Calculated properties

formula  space group  system  theory  remark  result
Na5Pr4Si4O16F  I-4  F on O's site, site 8g at 0.2 0.77 0.05, in the growth that favours it most  r2SCAN with HSE06 band edges  -  formation energy with the Fermi level at midgap -0.04 eV
Cd5OS4  I-4m2  missing O atom, at the chemical potential limit most favorable to the defect  r2SCAN with HSE06 band edges  further charges may be stable  defect formation energy of the +2 charge state for E_F at the valence band edge -2.18 eV; defect formation energy of the 0 charge state for E_F at the valence band edge 0.62 eV
La3Cu2Sn2(101) slab  Immm  terminated by a half-occupied layer of La, with La and Sn beneath  DFT (r2SCAN)  -  γ_surf 1.05 J m⁻²
BeSnAsP  I212121  C-on-P substitution  hybrid DFT (HSE06)  -  (-1/0) defect level above the top of the valence band 0.03 eV; (-1/0) defect level below the bottom of the conduction band 1.35 eV
hafnium triselenide (HfSe3)  Cmcm  (110) surface, Se-terminated, with Se and Hf beneath, from the bulk band edges  hybrid DFT (HSE06)  -  ionization potential 5.32 eV
chalcopyrite ZnSiP2  I-42d  (101) surface, ending in half a plane of P over Zn, from the bulk band edges  DFT (r2SCAN)  -  ionization potential 5.19 eV
Ba2BiIrO6(100) slab  P-1  terminated by a half-occupied layer of Bi, with O beneath  DFT (r2SCAN)  -  γ_surf 0.57 J m⁻²
cadmium telluride (CdTe)  -  vacancy-Ga pair (v_Te–Ga_Cd)  hybrid DFT (HSE06)  -  total magnetization for charge state q = +3 0 μ_B; total magnetization for charge state q = +1 0 μ_B; total magnetization for charge state q = -1 0 μ_B
ordered MgTe0.2Se0.8  I-4m2  neutral missing Te atom, at the Te-rich extreme  r2SCAN+rVV10  -  unrelaxed defect formation energy 4.34 eV; Δμ_tot 0.0 μ_B
InIBr4  C2/c  -  r2SCAN+rVV10  -  enthalpy of formation -0.64 eV per atom
BaAl2(P2O7)2  P-1  N-on-O substitution, Wyck. 2i, x/a = 0.32, y/b = 0.37, z/c = 0.24  hybrid DFT (HSE06)  -  (+2/+3) defect level above the top of the valence band 0.06 eV; (+2/+3) defect level below the bottom of the conduction band 7.41 eV; (+1/+2) defect level above the top of the valence band 0.48 eV; (+1/+2) defect level below the bottom of the conduction band 7.00 eV; (0/+1) defect level above the top of the valence band 1.03 eV; (0/+1) defect level below the bottom of the conduction band 6.44 eV
beta-silicon nitride  -  O-C pair (O_N–C_Si)  DFT (r2SCAN)  C_Si–O_N(-7) can rearrange into a lower defect; the host may rearrange around C_Si–O_N(-7); C_Si–O_N(-7) may not be converged; some electrons of C_Si–O_N(-7) may be the host's own; C_Si(-4) can rearrange into a lower defect; some electrons of C_Si(-4) may be the host's own; C_Si(-4) may not be converged; the host may rearrange around O_N(-3); some electrons of O_N(-3) may be the host's own  binding energy E_b (C_Si′′′′ + O_N′′′ → (C_Si-O_N)′′′′′′′, positive = bound) 0.61 eV
Ag2SnSeS2  Cmc21  interstitial H, at the chemical potential limit most favorable to the defect  r2SCAN+rVV10 with HSE06 band edges  further charges may be stable  formation energy with the Fermi level at midgap 0.87 eV
Hf2Pd2AlSb  I-42d  missing Hf atom  r2SCAN with HSE06 band edges  further charges may be stable  number of unpaired electrons (q = -2) 0.00; number of unpaired electrons (q = -3) 1
6H-ZnS  P63mc  Zn on S's site, site 2b at 1/3 2/3 0.96  r2SCAN with HSE06 band edges  further charges may be stable  number of unpaired electrons (q = +2) 0.00; number of unpaired electrons (q = +1) 1; number of unpaired electrons (q = 0) 0.00; number of unpaired electrons (q = -1) 1
HfZr3O8  P-1  (10-2) surface, ending in 4 O over 2 O, from the bulk band edges  hybrid DFT (HSE06)  -  E_vac − E_CBM 1.61 eV